Calculated properties

Calculations on a nearest-neighbor Zn(Ga)–Zn(Ga) pair in wurtzite GaN (charge -1, spin 1/2, about Cs symmetry, nucleus: Ga with 4 N at 1.92 to 1.95 Å, 1.92 Å from the atom with the most spin) with PBEsol on HSE06 geometries (remark: the isotropic part lacks core polarization) yield an A_iso(⁶⁹Ga) of -53.6 MHz and a b(⁶⁹Ga) (axial hf term, A∥ = a + 2b) of -1.80 MHz.